- BaZnSb₂ (No. 129), +1.6% isotropic strain within the (001) plane: HSE06 hybrid DFT energy relative to the unstrained cell 4.530 meV/atom, mean in-plane stress, positive in tension 1.436 GPa
- SrMg₅P₄ (No. 164), [112̄0], [0001] shear strain component = +2.25%: PET-OMat-S (machine-learned potential) energy relative to the unstrained cell 1.141 meV/atom, shear stress 0.753 GPa
- 36H-carborundum, -2.25% (0001) biaxial strain, out-of-plane dimension fixed: MEAM (force field) energy relative to the unstrained cell 20.41 meV/atom, mean in-plane stress, positive in tension -14.56 GPa
- zinc-blende beryllium telluride, -0.8% isotropic strain within the (111) plane: CHGNet 0.3.0+D3(BJ) (machine-learned potential) energy relative to the unstrained cell 1.418 meV/atom, mean in-plane stress, positive in tension -1.160 GPa